Simulation summary

Calculations on CoAuSb₂ (P3̄m1, #164) with r2SCAN yield a L* (CIELAB colour) of 78, a colour parameter a* of 3, a CIELAB yellow-blue coordinate b* of 2 and a CIELAB chroma of 4.
With r²SCAN+rVV10, we obtain for LaYGeS (R3m, #160) a L* (CIELAB colour) of 64, a colour parameter a* of 1, a CIELAB yellow-blue coordinate b* of 1 and a CIELAB chroma of 2.
Calculations on TiMo₂Si₆ (C222, #21) with r2SCAN yield a L* (CIELAB colour) of 77, a colour parameter a* of 1, a CIELAB yellow-blue coordinate b* of 1 and a CIELAB chroma of 1.
With r²SCAN+rVV10, we obtain for SmGaSb2 (C2221) a L* (CIELAB colour) of 76, a colour parameter a* of 0.00, a CIELAB yellow-blue coordinate b* of -1 and a CIELAB chroma of 1.
With r2SCAN, we obtain for LaAg₅Ga₂ (Immm, #71) a L* (CIELAB colour) of 85, a colour parameter a* of 0.00, a CIELAB yellow-blue coordinate b* of 8 and a CIELAB chroma of 8.
With r2SCAN, we obtain for Sr₂MgIr₃Sb₄ (P4̄m2, #115) a L* (CIELAB colour) of 67, a colour parameter a* of 7, a CIELAB yellow-blue coordinate b* of 13 and a CIELAB chroma of 14.
Calculations on Ba₄InSn₃ (Pmm2, #25) with r2SCAN yield a L* (CIELAB colour) of 72, a colour parameter a* of 1, a CIELAB yellow-blue coordinate b* of 0.00 and a CIELAB chroma of 1.
With r2SCAN, we obtain for Ag₄Au₃In (Immm, #71) a L* (CIELAB colour) of 91, a colour parameter a* of 0.00, a CIELAB yellow-blue coordinate b* of 14 and a CIELAB chroma of 14.
Calculations on LaScPt₂ (Amm2, #38) with r2SCAN yield a L* (CIELAB colour) of 73, a colour parameter a* of -2, a CIELAB yellow-blue coordinate b* of 2 and a CIELAB chroma of 3.
With r2SCAN, we obtain for Ti₂Rh₃Ge (Cmmm, #65) a L* (CIELAB colour) of 77, a colour parameter a* of 0.00, a CIELAB yellow-blue coordinate b* of -3 and a CIELAB chroma of 3.
With r2SCAN, we obtain for HfNiIrSn (F4̄3m, #216) a L* (CIELAB colour) of 71, a colour parameter a* of 3, a CIELAB yellow-blue coordinate b* of -2 and a CIELAB chroma of 4.
Calculations on AgAuSnSe₄ (Imma, #74) with r²SCAN+rVV10 yield a L* (CIELAB colour) of 61, a colour parameter a* of 6, a CIELAB yellow-blue coordinate b* of 3 and a CIELAB chroma of 7.
Calculations on Sc₄HfGa₅ (P4/mmm, #123) with r2SCAN yield a L* (CIELAB colour) of 75, a colour parameter a* of -1, a CIELAB yellow-blue coordinate b* of -1 and a CIELAB chroma of 2.
With r2SCAN, we obtain for YPtGe (P-6m2) a L* (CIELAB colour) of 77, a colour parameter a* of -6, a CIELAB yellow-blue coordinate b* of 13 and a CIELAB chroma of 14.
With r2SCAN, we obtain for CaPd₂Pt₃ (P6/mmm, #191) a L* (CIELAB colour) of 84, a colour parameter a* of 1, a CIELAB yellow-blue coordinate b* of 2 and a CIELAB chroma of 2.
Calculations on Mg₅Ag₄Bi (P4/mmm, #123) with r2SCAN yield a L* (CIELAB colour) of 93, a colour parameter a* of -1, a CIELAB yellow-blue coordinate b* of 1 and a CIELAB chroma of 1.